First-principles data

We ran r²SCAN+rVV10 + transition-state theory with a kT/h prefactor on a regular Si-O bond near the interface of SiO2 on GaN(1-100) (1.3 Å into the amorphous SiO2 from interface 1, total charge 0, reaction: Si-O + H2 → Si-H + H-O) (remark: one path at one site in one model; not checked against measurements) and found that its log10 of the zero-point-corrected forward rate per second (at 125 °C) is -24.6, its log10 of the zero-point-corrected forward rate per second (at 400 °C) is -9.0, its log10 of the zero-point-corrected reverse rate per second (at 125 °C) is -2.5 and its log10 of the zero-point-corrected reverse rate per second (at 400 °C) is 4.0.

We ran r²SCAN + transition-state theory with a kT/h prefactor on a silicon dangling bond back-bonded to three silicon atoms near the interface of Al2O3 with Si(001) (0.5 Å into the Si from interface 2, the lower (001) face of Si against Al2O3, total charge 0, reaction: Si-H → bare Si + H in a nearby bond) (remark: one path at one site in one model; the same calculation in HSE06 missed its lab check) and found that its log10 of the zero-point-corrected forward rate per second (at 125 °C) is -15.8, its log10 of the zero-point-corrected forward rate per second (at 400 °C) is -3.9, its log10 of the zero-point-corrected reverse rate per second (at 125 °C) is 5.0 and its log10 of the zero-point-corrected reverse rate per second (at 400 °C) is 8.4.

We ran r²SCAN + transition-state theory with a kT/h prefactor on an As dangling bond (backed by one Al, one Ga and one In) near the interface of Al2O3 on As-terminated In0.5Ga0.5As(001) (1.0 Å into the In0.5Ga0.5As from interface 2, the lower As-terminated (001) face of In0.5Ga0.5As against Al2O3, total charge +1, reaction: As-H + H in a bond of the channel → bare As + H2) (remark: one path at one site in one model; the bonds that change differ from those named; more than one step, with one saddle converged; not checked against measurements) and found that its log10 of the zero-point-corrected forward rate per second (at 125 °C) is -11.6, its log10 of the zero-point-corrected forward rate per second (at 400 °C) is -1.3, its log10 of the zero-point-corrected reverse rate per second (at 125 °C) is 4.0 and its log10 of the zero-point-corrected reverse rate per second (at 400 °C) is 7.9.

When a Si dangling bond (backed by three Si, a centre of the Pb family) near the interface of SiO2/Si(001) (model 2) (1.2 Å into the Si from interface 2, total charge 0, reaction: Si• + H2 → Si-H + H) is calculated with r²SCAN+rVV10 + transition-state theory with a kT/h prefactor (remark: one path at one site in one model; the released atom ends up bonded, not free; the same calculation in HSE06 missed its lab check), the log10 of the zero-point-corrected forward rate per second (at 125 °C) is 8.3, the log10 of the zero-point-corrected forward rate per second (at 400 °C) is 10.4, the log10 of the zero-point-corrected reverse rate per second (at 125 °C) is 7.5 and the log10 of the zero-point-corrected reverse rate per second (at 400 °C) is 9.9.

We ran r²SCAN + transition-state theory with a kT/h prefactor on missing O atom near the interface of amorphous ZrO2 with amorphous Al2O3 (0.1 Å into the amorphous Al2O3 from interface 1, total charge +1, reaction: H in the O vacancy → the vacancy + H on a nearby anion) (remark: one path at one site in one model; not checked against measurements) and found that its log10 of the zero-point-corrected forward rate per second (at 125 °C) is -14.8 and its log10 of the zero-point-corrected forward rate per second (at 400 °C) is -3.3.

We ran HSE06 + transition-state theory with a kT/h prefactor on a gallium dangling bond back-bonded to three arsenic atoms near the interface of HfO2 with the (110) surface of GaAs (1.0 Å into the GaAs from interface 2, the lower (110) face of GaAs against HfO2, total charge 0, reaction: Ga• + H2 → Ga-H + H) (remark: one path at one site in one model; the released atom ends up bonded, not free; not checked against measurements) and found that its log10 of the zero-point-corrected forward rate per second (at 125 °C) is 6.8, its log10 of the zero-point-corrected forward rate per second (at 400 °C) is 9.6, its log10 of the zero-point-corrected reverse rate per second (at 125 °C) is 6.1 and its log10 of the zero-point-corrected reverse rate per second (at 400 °C) is 9.1.

We ran RPBE + transition-state theory with a kT/h prefactor on a Si dangling bond (backed by three Si, a centre of the Pb family) near the interface of SiO2 on fully strained Si0.75Ge0.25(110) (a_∥ = a_Si) (0.9 Å into the Si0.75Ge0.25 from interface 1, total charge 0, reaction: Si• + H2 → Si-H + H) (remark: one path at one site in one model; the released atom ends up bonded, not free; the reactants have a lower arrangement; the same calculation in HSE06 missed its lab check) and found that its log10 of the zero-point-corrected forward rate per second (at 125 °C) is 5.0 and its log10 of the zero-point-corrected forward rate per second (at 400 °C) is 8.5.

We ran r²SCAN+rVV10 + transition-state theory with a kT/h prefactor on a Ge dangling bond backed by two Si and one Ge near the interface of SiO2 on relaxed Si0.25Ge0.75(001) (1.4 Å into the Si0.25Ge0.75 from interface 1, total charge 0, reaction: Ge• + H2O → Ge-OH + H) (remark: one path at one site in one model; the released atom ends up bonded, not free; not checked against measurements) and found that its log10 of the zero-point-corrected forward rate per second (at 125 °C) is -2.8, its log10 of the zero-point-corrected forward rate per second (at 400 °C) is 3.9, its log10 of the zero-point-corrected reverse rate per second (at 125 °C) is 2.1 and its log10 of the zero-point-corrected reverse rate per second (at 400 °C) is 6.8.

When missing O atom near the interface of amorphous Y2O3 with amorphous SiO2 (1.3 Å into the amorphous Y2O3 from interface 1, total charge +1, reaction: H in the O vacancy → the vacancy + H on a nearby anion) is calculated with HSE06 + transition-state theory with a kT/h prefactor (remark: one path at one site in one model; not checked against measurements), the log10 of the zero-point-corrected forward rate per second (at 125 °C) is -21.9 and the log10 of the zero-point-corrected forward rate per second (at 400 °C) is -7.5.

We ran r²SCAN+rVV10 + transition-state theory with a kT/h prefactor on a regular Si-N bond near the interface of nitrided SiO2 on 4H-SiC(11-20) (0.8 Å into the 4H-SiC from interface 1, total charge 0, reaction: among the atoms of Si-N + HF, a step that breaks F-H and forms Si-F and N-H) (remark: one path at one site in one model; a more direct path may be much lower; not checked against measurements) and found that its log10 of the zero-point-corrected forward rate per second (at 125 °C) is -5.2, its log10 of the zero-point-corrected forward rate per second (at 400 °C) is 2.4, its log10 of the zero-point-corrected reverse rate per second (at 125 °C) is 0.9 and its log10 of the zero-point-corrected reverse rate per second (at 400 °C) is 6.0.

When V_O near the a-Al2O3/bixbyite-In2O3(001) interface (1.9 Å into the amorphous Al2O3 from interface 2, total charge +1, reaction: H in the O vacancy → the vacancy + H on a nearby anion) is calculated with r²SCAN + transition-state theory with a kT/h prefactor (remark: one path at one site in one model; not checked against measurements), the log10 of the zero-point-corrected forward rate per second (at 125 °C) is -13.5 and the log10 of the zero-point-corrected forward rate per second (at 400 °C) is -2.5.

When a regular O atom near the interface of HfO2/SiO2 on Si(001) (1.3 Å into the amorphous SiO2 from interface 1, the upper (001) face of Si against SiO2, total charge +1, reaction: H in a bond of the channel → H on the interface's O) is calculated with r²SCAN + transition-state theory with a kT/h prefactor (remark: one path at one site in one model; the reactants have a lower arrangement; not checked against measurements), the log10 of the zero-point-corrected forward rate per second (at 125 °C) is -7.1 and the log10 of the zero-point-corrected forward rate per second (at 400 °C) is 1.3.

When missing O atom near the interface of amorphous Al2O3 with amorphous InGa3Zn2O8 (0.7 Å into the amorphous Al2O3 from interface 1, total charge 0, reaction: the O vacancy + H2 → 2 H on its cations) is calculated with r²SCAN + transition-state theory with a kT/h prefactor (remark: one path at one site in one model; the reactants have a lower arrangement; not checked against measurements), the log10 of the zero-point-corrected forward rate per second (at 125 °C) is 9.7 and the log10 of the zero-point-corrected forward rate per second (at 400 °C) is 11.2.

When a regular Si-O bond near the interface of SiO2 on the polar faces of Al0.25Ga0.75N (1.6 Å into the amorphous SiO2 from interface 1, the metal face, (0001), of Al0.25Ga0.75N against SiO2, total charge 0, reaction: Si-O + H2 → Si-H + H-O) is calculated with HISS + transition-state theory with a kT/h prefactor (remark: one path at one site in one model; may include a change elsewhere in the stack; not checked against measurements), the log10 of the zero-point-corrected forward rate per second (at 125 °C) is -3.8, the log10 of the zero-point-corrected forward rate per second (at 400 °C) is 3.3, the log10 of the zero-point-corrected reverse rate per second (at 125 °C) is -6.8 and the log10 of the zero-point-corrected reverse rate per second (at 400 °C) is 1.5.

When a Ga dangling bond with two As and one O back-bond near the Al2O3/Ga-terminated GaAs(001) interface (0.8 Å into the GaAs from interface 1, the upper cation-terminated (001) face of GaAs against Al2O3, total charge +1, reaction: Ga-H + H on an anion → bare Ga + H2) is calculated with r²SCAN + transition-state theory with a kT/h prefactor (remark: one path at one site in one model; not checked against measurements), the log10 of the zero-point-corrected forward rate per second (at 125 °C) is 5.5 and the log10 of the zero-point-corrected forward rate per second (at 400 °C) is 8.7.

When missing O atom near the interface of amorphous SiO2 with amorphous InGaZnO4 (6.3 Å into the amorphous InGaZnO4 from interface 2, total charge +2, reaction: H in the O vacancy + H on a nearby anion → the vacancy + H2) is calculated with HISS + transition-state theory with a kT/h prefactor (remark: one path at one site in one model; the reactants have a lower arrangement; not checked against measurements), the log10 of the zero-point-corrected forward rate per second (at 125 °C) is 4.8 and the log10 of the zero-point-corrected forward rate per second (at 400 °C) is 8.4.

When an O vacancy near the interface of amorphous Al2O3 on amorphous InGaZn4O7 (0.2 Å into the amorphous Al2O3 from interface 1, total charge 0, reaction: the O vacancy + H2 → 2 H on its cations) is calculated with HSE06 + transition-state theory with a kT/h prefactor (remark: one path at one site in one model; not checked against measurements), the log10 of the zero-point-corrected forward rate per second (at 125 °C) is 5.8, the log10 of the zero-point-corrected forward rate per second (at 400 °C) is 8.9, the log10 of the zero-point-corrected reverse rate per second (at 125 °C) is -5.2 and the log10 of the zero-point-corrected reverse rate per second (at 400 °C) is 2.4.

We ran HISS + transition-state theory with a kT/h prefactor on an N dangling bond (backed by two Si) near the interface of Si3N4 on Si(001) (0.4 Å into the Si from interface 1, total charge 0, reaction: N• + H2 → N-H + H) (remark: one path at one site in one model; the released atom ends up bonded, not free; the reactants have a lower arrangement; not checked against measurements) and found that its log10 of the zero-point-corrected forward rate per second (at 125 °C) is 8.7 and its log10 of the zero-point-corrected forward rate per second (at 400 °C) is 10.7.

We ran HISS + transition-state theory with a kT/h prefactor on host-network oxygen near the interface of a-InGaZn4O7 covered by a-HfO2 (1.8 Å into the amorphous HfO2 from interface 1, total charge +1, reaction: O-H → H on another O, sought towards the channel's middle) (remark: one path at one site in one model; not checked against measurements) and found that its log10 of the zero-point-corrected forward rate per second (at 125 °C) is 9.1, its log10 of the zero-point-corrected forward rate per second (at 400 °C) is 10.9, its log10 of the zero-point-corrected reverse rate per second (at 125 °C) is 8.1 and its log10 of the zero-point-corrected reverse rate per second (at 400 °C) is 10.3.

When host-network oxygen near the interface of a-InGa3Zn2O8 covered by a-HfO2 (2.6 Å into the amorphous InGa3Zn2O8 from interface 2, total charge +1, reaction: O-H → H on another O, sought towards the channel's middle) is calculated with HSE06 + transition-state theory with a kT/h prefactor (remark: one path at one site in one model; not checked against measurements), the log10 of the zero-point-corrected forward rate per second (at 125 °C) is 7.2 and the log10 of the zero-point-corrected forward rate per second (at 400 °C) is 9.8.

When near-interface O vacancy in Si4O5N2/Si(001) (0.3 Å into the amorphous Si4O5N2 from interface 1, total charge 0, reaction: Si-Si + H2 → Si-H + H-Si) is calculated with r²SCAN+rVV10 + transition-state theory with a kT/h prefactor (remark: one path at one site in one model; not checked against measurements), the log10 of the zero-point-corrected forward rate per second (at 125 °C) is -4.6, the log10 of the zero-point-corrected forward rate per second (at 400 °C) is 2.8, the log10 of the zero-point-corrected reverse rate per second (at 125 °C) is -13.4 and the log10 of the zero-point-corrected reverse rate per second (at 400 °C) is -2.4.

We ran HSE06 + transition-state theory with a kT/h prefactor on host-network oxygen near the interface of a-InGaZnO4 covered by a-HfO2 (6.5 Å into the amorphous InGaZnO4 from interface 2, total charge +1, reaction: O-H → H on another O, sought towards the channel's middle) (remark: one path at one site in one model; not checked against measurements) and found that its log10 of the zero-point-corrected forward rate per second (at 125 °C) is 9.9, its log10 of the zero-point-corrected forward rate per second (at 400 °C) is 11.4, its log10 of the zero-point-corrected reverse rate per second (at 125 °C) is 4.6 and its log10 of the zero-point-corrected reverse rate per second (at 400 °C) is 8.2.

When a Ge2Si≡Si• center near the interface of HfO2/SiO2 with Si0.75Ge0.25(001) coherently strained to Si (0.6 Å into the Si0.75Ge0.25 from interface 4, the lower (001) face of Si0.75Ge0.25 against SiO2, total charge -1, reaction: Si-H + H in a bond of the channel → bare Si + H2) is calculated with HSE06 + transition-state theory with a kT/h prefactor (remark: one path at one site in one model; the bonds that change differ from those named; this method missed its lab check), the log10 of the zero-point-corrected forward rate per second (at 125 °C) is 0.3, the log10 of the zero-point-corrected forward rate per second (at 400 °C) is 5.7, the log10 of the zero-point-corrected reverse rate per second (at 125 °C) is 8.4 and the log10 of the zero-point-corrected reverse rate per second (at 400 °C) is 10.5.

When missing O atom near the interface of amorphous HfO2 with amorphous In3GaZn2O8 (0.5 Å into the amorphous In3GaZn2O8 from interface 1, total charge +1, reaction: H in the O vacancy → the vacancy + H on a nearby anion) is calculated with HISS + transition-state theory with a kT/h prefactor (remark: one path at one site in one model; not checked against measurements), the log10 of the zero-point-corrected forward rate per second (at 125 °C) is -6.0 and the log10 of the zero-point-corrected forward rate per second (at 400 °C) is 2.0.

When a non-bridging O bonded to one Hf near the a-HfO2/1L WS2 interface (1.4 Å into the amorphous HfO2 from interface 1, total charge 0, reaction: O-H + H′2 → O-H′ + HH′) is calculated with RPBE + transition-state theory with a kT/h prefactor (remark: one path at one site in one model; more than one step, with one saddle converged; not checked against measurements), the log10 of the zero-point-corrected forward rate per second (at 125 °C) is -7.7, the log10 of the zero-point-corrected forward rate per second (at 400 °C) is 0.9, the log10 of the zero-point-corrected reverse rate per second (at 125 °C) is -6.8 and the log10 of the zero-point-corrected reverse rate per second (at 400 °C) is 1.5.

When an O vacancy near the interface of amorphous Al2O3 on amorphous In3GaZn2O8 (2.4 Å into the amorphous In3GaZn2O8 from interface 2, total charge 0, reaction: the O vacancy + H2 → 2 H on its cations) is calculated with HSE06 + transition-state theory with a kT/h prefactor (remark: one path at one site in one model; not checked against measurements), the log10 of the zero-point-corrected forward rate per second (at 125 °C) is -4.5, the log10 of the zero-point-corrected forward rate per second (at 400 °C) is 2.8, the log10 of the zero-point-corrected reverse rate per second (at 125 °C) is 0.5 and the log10 of the zero-point-corrected reverse rate per second (at 400 °C) is 5.8.

When a Ge dangling bond (backed by three Ge) near the interface of Al2O3 on Ge(001) (0.7 Å into the Ge from interface 1, the upper (001) face of Ge against Al2O3, total charge 0, reaction: Ge-H → bare Ge + H in a nearby bond) is calculated with r²SCAN + transition-state theory with a kT/h prefactor (remark: one path at one site in one model; the bonds that change differ from those named; may include a change elsewhere in the stack; more than one step, with one saddle converged; not checked against measurements), the log10 of the zero-point-corrected forward rate per second (at 125 °C) is -0.9, the log10 of the zero-point-corrected forward rate per second (at 400 °C) is 5.0, the log10 of the zero-point-corrected reverse rate per second (at 125 °C) is 9.7 and the log10 of the zero-point-corrected reverse rate per second (at 400 °C) is 11.2.

When V_S near the a-HfO2/1L-MoS2 interface (1.5 Å into the monolayer MoS2 from interface 1, total charge 0, reaction: the S vacancy + H2 → 2 H on its cations) is calculated with HSE06+D3(BJ) + transition-state theory with a kT/h prefactor (remark: one path at one site in one model; a lower spin state wasn't relaxed; not checked against measurements), the log10 of the zero-point-corrected forward rate per second (at 125 °C) is 8.8, the log10 of the zero-point-corrected forward rate per second (at 400 °C) is 10.7, the log10 of the zero-point-corrected reverse rate per second (at 125 °C) is 0.5 and the log10 of the zero-point-corrected reverse rate per second (at 400 °C) is 5.8.

When an N dangling bond (backed by two Si) near the interface of Si3N4 on the polar faces of Al0.25Ga0.75N (3.3 Å into the amorphous Si3N4 from interface 1, the metal face, (0001), of Al0.25Ga0.75N against Si3N4, total charge 0, reaction: N• + H2 → N-H + H) is calculated with HISS + transition-state theory with a kT/h prefactor (remark: one path at one site in one model; not checked against measurements), the log10 of the zero-point-corrected forward rate per second (at 125 °C) is 9.7, the log10 of the zero-point-corrected forward rate per second (at 400 °C) is 11.2, the log10 of the zero-point-corrected reverse rate per second (at 125 °C) is 1.7 and the log10 of the zero-point-corrected reverse rate per second (at 400 °C) is 6.5.

When a regular Al-O bond near the interface of Al2O3 on Al0.25Ga0.75N(0001) (1.6 Å into the amorphous Al2O3 from interface 1, the Ga face, (0001), of Al0.25Ga0.75N against Al2O3, total charge 0, reaction: among the atoms of Al-O + HF, a step that breaks O-Al, Al-F, O-H and Al-F and forms O-H, O-Al, Al-F and Al-F) is calculated with RPBE + transition-state theory with a kT/h prefactor (remark: one path at one site in one model; a more direct path may be much lower; not checked against measurements), the log10 of the zero-point-corrected forward rate per second (at 125 °C) is -17.4, the log10 of the zero-point-corrected forward rate per second (at 400 °C) is -4.8, the log10 of the zero-point-corrected reverse rate per second (at 125 °C) is 11.0 and the log10 of the zero-point-corrected reverse rate per second (at 400 °C) is 12.0.

When a germanium dangling bond back-bonded to three germanium atoms near the interface of SiO2 with Ge(001) (0.7 Å into the Ge from interface 1, total charge 0, reaction: Ge• + HF → Ge-F + H) is calculated with LC-ωPBE + transition-state theory with a kT/h prefactor (remark: one path at one site in one model; the released atom ends up bonded, not free; an end point may not be fully relaxed; not checked against measurements), the log10 of the zero-point-corrected forward rate per second (at 125 °C) is -8.6, the log10 of the zero-point-corrected forward rate per second (at 400 °C) is 0.4, the log10 of the zero-point-corrected reverse rate per second (at 125 °C) is -4.8 and the log10 of the zero-point-corrected reverse rate per second (at 400 °C) is 2.7.

We ran HSE06 + transition-state theory with a kT/h prefactor on a regular Ge-Ge bond near the interface of GeO2 on Ge(001) (1.1 Å into the Ge from interface 1, total charge 0, reaction: Ge-Ge + H2 → Ge-H + H-Ge) (remark: one path at one site in one model; the reactants have a lower arrangement; not checked against measurements) and found that its log10 of the zero-point-corrected forward rate per second (at 125 °C) is -14.1 and its log10 of the zero-point-corrected forward rate per second (at 400 °C) is -2.9.